{"compound": "wurtzite GaN", "space_group": "P63mc", "system": "Re on Ga's site, charge +2, 2 unpaired electrons, no free-carrier scattering, 1e20 defects/cm³, averaged over directions", "method": "PBEsol (partly with r²SCAN force constants) + T-matrix and Boltzmann transport", "remark": "the same calculation in r2SCAN missed its lab check on dopants that give free carriers; leaves out scattering by the defect's spin or reorientation; from a small supercell, whose images affect the defect strongly", "lattice thermal conductivity κL at 300 K in the mass-only approximation for defect scattering [W/(m K)]": 109}
{"compound": "bixbyite In2O3", "system": "Pb-for-In substitution, In site with C2 symmetry, charge state +1, free-carrier scattering neglected, defect concentration 1 × 10²⁰ cm⁻³", "method": "PBEsol (partly with r²SCAN force constants) + T-matrix and Boltzmann transport", "remark": "the same calculation in r2SCAN missed its lab check on dopants that give free carriers; the defect's scattering is probably a little low", "LTC at 300 K with the defect modelled solely by changes in interatomic force constants [W/(m K)]": 12.6}
{"compound": "zinc-blende GaP", "system": "As interstitial defect, -1 charge state, 1 × 10²⁰ defects per cm³, excluding phonon scattering by free carriers", "method": "HSE06 (partly with r²SCAN force constants) + T-matrix and Boltzmann transport", "remark": "the same calculation in r2SCAN missed its lab check on dopants that give free carriers; the defect's scattering is probably a little low; from a small supercell, whose images affect the defect strongly", "kL (T = 300 K, boundary scattering length 20 nm) [W/(m K)]": 5.50, "kL (T = 300 K, boundary scattering length 100 nm) [W/(m K)]": 9.79, "kL (T = 300 K, boundary scattering length 1000 nm) [W/(m K)]": 14.4}
{"compound": "β-SiC", "system": "P interstitial defect, q = +1, no scattering by free electrons or holes", "method": "r²SCAN + T-matrix and Boltzmann transport", "remark": "this method missed its lab check on dopants that give free carriers; the defect's scattering is probably a little low; may not be converged in the phonon mesh", "lattice thermal conductivity κL (300 K, 1e17 defects/cm³) [W/(m K)]": 502, "lattice thermal conductivity κL (300 K, 1e18 defects/cm³) [W/(m K)]": 478, "κL at 300 K with 1 × 10¹⁹ defects/cm³ [W/(m K)]": 362, "phonon thermal conductivity at 300 K and a defect density of 1 × 10²⁰ cm⁻³ [W/(m K)]": 185}
{"compound": "diamond cubic Si", "system": "B interstitial defect, q = -1, no scattering by free electrons or holes", "method": "HSE06 (partly with r²SCAN force constants) + T-matrix and Boltzmann transport", "remark": "the same calculation in r2SCAN missed its lab check on dopants that give free carriers; rough, as it's largely extrapolated to long waves; rough, as its electronic state depends on the k-points", "lattice thermal conductivity at 300 K for a defect concentration of 1 × 10²¹ cm⁻³ [W/(m K)]": 28.6}
{"compound": "monoclinic Ga2O3", "system": "Si interstitial defect, q = +4, defect density 1×10²⁰ cm⁻³, without phonon-carrier scattering, orientational average", "method": "r²SCAN + T-matrix and Boltzmann transport", "remark": "this method missed its lab check on dopants that give free carriers; the defect's scattering is probably a little low; rough, as a distortion around the defect is nearly unstable", "kL (T = 300 K, boundary scattering length 20 nm) [W/(m K)]": 4.06, "kL (T = 300 K, boundary scattering length 100 nm) [W/(m K)]": 5.50, "kL (T = 300 K, boundary scattering length 1000 nm) [W/(m K)]": 7.43}
{"compound": "zinc telluride (ZnTe)", "space_group": "#216", "system": "Si-for-Te substitution, q = -2, no scattering by free electrons or holes", "method": "PBEsol (partly with r²SCAN force constants) + T-matrix and Boltzmann transport", "remark": "the same calculation in r2SCAN missed its lab check on dopants that give free carriers; the defect's scattering is probably a little low; the change in the bonds probably reaches beyond the atoms calculated", "lattice thermal conductivity κL (300 K, 1e17 defects/cm³) [W/(m K)]": 21.6, "lattice thermal conductivity κL (300 K, 1e18 defects/cm³) [W/(m K)]": 21.5, "κL at 300 K with 1 × 10¹⁹ defects/cm³ [W/(m K)]": 20.7, "phonon thermal conductivity at 300 K and a defect density of 1 × 10²⁰ cm⁻³ [W/(m K)]": 15.8, "lattice thermal conductivity at 300 K for a defect concentration of 1 × 10²¹ cm⁻³ [W/(m K)]": 6.61}
{"compound": "wurtzite InN", "space_group": "#186", "system": "vanadium-for-In substitution, +2 charge state, 1 × 10²⁰ defects per cm³, excluding phonon scattering by free carriers", "method": "r²SCAN + T-matrix and Boltzmann transport", "remark": "this method missed its lab check on dopants that give free carriers; the defect's scattering is probably a little low; the change in the bonds probably reaches beyond the atoms calculated", "lattice thermal conductivity perpendicular to the c axis at 300 K [W/(m K)]": 57.2, "lattice contribution to the thermal conductivity in the c direction at 300 K [W/(m K)]": 60.9}
{"compound": "rock-salt MgO", "system": "Re-for-Mg substitution, 1 × 10^20 defects per cm^3, each with charge +2 and 3 unpaired electrons, no phonon scattering by free carriers", "method": "r²SCAN + T-matrix and Boltzmann transport", "remark": "this method missed its lab check on dopants that give free carriers; the defect's scattering is probably a little low; leaves out scattering by the defect's spin or reorientation", "LTC at 300 K with the defect modelled solely by changes in interatomic force constants [W/(m K)]": 48.2}
{"compound": "BN", "space_group": "F-43m", "system": "H on N's site, neutral, H relaxed off the site, 1e20 defects/cm³", "method": "HSE06 (partly with r²SCAN force constants) + T-matrix and Boltzmann transport", "remark": "the same calculation in r2SCAN missed its lab check; from a small supercell, whose images affect the defect strongly; rough, as a distortion around the defect is nearly unstable", "lattice thermal conductivity κL at 300 K in the mass-only approximation for defect scattering [W/(m K)]": 790, "LTC at 300 K with the defect modelled solely by changes in interatomic force constants [W/(m K)]": 314}
{"compound": "cubic GaAs", "system": "Pt interstitial defect, defect conc. 1E20/cm³, charge 0", "method": "PBEsol (partly with r²SCAN force constants) + T-matrix and Boltzmann transport", "remark": "the same calculation in r2SCAN missed its lab check; rough, as an atom is too loosely held to be harmonic", "lattice thermal conductivity at 300 K with defect scattering from force-constant changes only (defect mass neglected) [W/(m K)]": 14.6}
{"compound": "wurtzite ZnO", "space_group": "#186", "system": "Au-for-Zn substitution, charge state +1, off-center Au, free-carrier scattering neglected, defect concentration 1×10²⁰ cm⁻³, directionally averaged", "method": "r²SCAN + T-matrix and Boltzmann transport", "remark": "this method missed its lab check on dopants that give free carriers; sensitive to a small gap between the defect's levels", "lattice thermal conductivity κL at 300 K in the mass-only approximation for defect scattering [W/(m K)]": 30.5}
{"compound": "zinc-blende InAs", "space_group": "F-43m", "system": "Sn on As's site, charge +1, 2 unpaired electrons, no free-carrier scattering, 1e20 defects/cm³", "method": "PBEsol (partly with r²SCAN force constants) + T-matrix and Boltzmann transport", "remark": "the same calculation in r2SCAN missed its lab check on dopants that give free carriers; the defect's scattering is probably a little low; leaves out scattering by the defect's spin or reorientation; rough, as its electronic state depends on the k-points; the host's gap nearly or wholly closes in this functional", "kL (T = 300 K, boundary scattering length 20 nm) [W/(m K)]": 2.32, "kL (T = 300 K, boundary scattering length 100 nm) [W/(m K)]": 4.17, "kL (T = 300 K, boundary scattering length 1000 nm) [W/(m K)]": 7.22}
{"compound": "zinc-blende GeSi", "system": "Fe-for-Si substitution, ordered structure, charge state -2, 4 unpaired electrons, free-carrier scattering neglected, defect concentration 1 × 10²⁰ cm⁻³", "method": "r²SCAN + T-matrix and Boltzmann transport", "remark": "this method missed its lab check on dopants that give free carriers; leaves out scattering by the defect's spin or reorientation; the real, disordered material conducts heat much less well", "lattice thermal conductivity κL at 300 K in the mass-only approximation for defect scattering [W/(m K)]": 108, "LTC at 300 K with the defect modelled solely by changes in interatomic force constants [W/(m K)]": 50.8}
{"compound": "wurtzite BeO", "space_group": "#186", "system": "B interstitial defect, q = +3, without phonon-carrier scattering, orientational average", "method": "HSE06 (partly with r²SCAN force constants) + T-matrix and Boltzmann transport", "remark": "the same calculation in r2SCAN missed its lab check on dopants that give free carriers; the defect's scattering is probably a little low", "lattice thermal conductivity κL (300 K, 1e17 defects/cm³) [W/(m K)]": 382, "lattice thermal conductivity κL (300 K, 1e18 defects/cm³) [W/(m K)]": 374, "κL at 300 K with 1 × 10¹⁹ defects/cm³ [W/(m K)]": 315, "phonon thermal conductivity at 300 K and a defect density of 1 × 10²⁰ cm⁻³ [W/(m K)]": 156, "lattice thermal conductivity at 300 K for a defect concentration of 1 × 10²¹ cm⁻³ [W/(m K)]": 59.1}
{"compound": "corundum (Al2O3)", "system": "vanadium-for-Al substitution, neutral defect with 2 unpaired electrons, concentration 1 × 10²⁰ cm⁻³, directionally averaged", "method": "HSE06 (partly with r²SCAN force constants) + T-matrix and Boltzmann transport", "remark": "the same calculation in r2SCAN missed its lab check; leaves out scattering by the defect's spin or reorientation", "kL (T = 300 K, boundary scattering length 20 nm) [W/(m K)]": 12.1, "kL (T = 300 K, boundary scattering length 100 nm) [W/(m K)]": 19.9, "kL (T = 300 K, boundary scattering length 1000 nm) [W/(m K)]": 29.2}